Calculated properties

SiH2CH3* → SiHCH3* + H* step on ZrSi2(021) with Si termination and axes c < a < b
functional: rev-vdW-DF2
remark: not checked against measurements
ΔE of reaction with adsorbates at infinite separation: -0.29 eV

bond-breaking step MoCl5* → MoCl4* + Cl* on aluminum-precovered molybdenum (321), 5.4 Al nm⁻², A = 1.11 nm²
functional: rev-vdW-DF2
remark: this method missed its lab check on clean surfaces' barriers; it may split as it lands
Ea from the adsorbed reactant: 0.11 eV

bare Au(111), ordered monolayer of the alcohol C8H18O (R-OH → RO* + ½ H2, R = octyl), 3.92 molecules per nm², 2 per cell
functional: rev-vdW-DF2
remark: this kind of calculation missed its lab check; such changes were mostly too negative; without the herringbone reconstruction
work-function modification Δϕ due to the coating: -0.77 eV

amorphous mixed oxide of indium, gallium and zinc in the atomic proportions 1:1:2, Zn atom (bonded to 4 O; to 5 O without the defect; 2.42 Å from the defect) at an O vacancy (charge +2; the missing O was bonded to 1 In, 1 Ga and 1 Zn; nearest metals In at 2.2 Å, Ga at 2.3 Å, Zn at 2.4 Å, Zn at 3.2 Å and Zn at 3.3 Å)
functional: HSE06 on r2SCAN geometries
remark: such values missed their lab check; a learned potential made the glass
⁶⁷Zn quadrupole coupling constant (C_Q): 19.9 MHz

Y on Mo's site beside a vacancy of Te in free-standing monolayer 2H-MoTe2
functional: r2SCAN+rVV10
remark: a lower bound, as the guest's own compounds aren't counted; not checked against measurements
zero-charge defect formation energy, molybdenum-rich growth conditions, bulk hcp Y as reference phase: 0.68 eV
zero-charge defect formation energy, tellurium-rich growth conditions, bulk hcp Y as reference phase: 0.35 eV

substitutional boron on an tungsten site in a-W36Si14N50, mean across local environments, one per site
functional: r2SCAN meta-GGA
remark: a learned potential made the glass
Bader charge on the B atom: 0.81 e
B Bader volume: 7.4 Å^3
local magnetic moment of B: 0 μB
dNN of B: 1.60 Å

polar orthorhombic (Pca21) Hf0.25Zr0.75O2 with Ba on 6.25% of the cation sites and compensating vacancies on 3.12% of the O sites, unstressed, one Zr23Hf7Ba2O62 SQS, uniform polarization inversion, SA-type oxygen displacement across the cation planes, Pbcm structure on the path
functional: DFT-LDA
remark: not checked against measurements
polarization switching barrier: 119.2 meV per formula unit
ΔE(reversed − initial), same dopant site occupancy: 0.4 meV per formula unit
Psp (half the switching charge along c): 59.7 μC/cm²

(0001) face of beta-Si3N4 carrying 6.0 NH2 sites and 6.0 NH sites per nm², band of the antisymmetric Si-C stretch of CH3 bonded to Si (mixed with the rock of CH3 bonded to Si; the lower in wavenumber of 2 such; one mode per cell) at the reacting site after the step N-H* + SiMe2(NMe2)2 → N-SiMe2(NMe2)* + HNMe2, simulation cell of 1.5 nm²
functional: rev-vdW-DF2
remark: not checked against measurements; the product may have lower forms
integrated IR absorption intensity per cell, polarised along the surface normal: 0.0 km/mol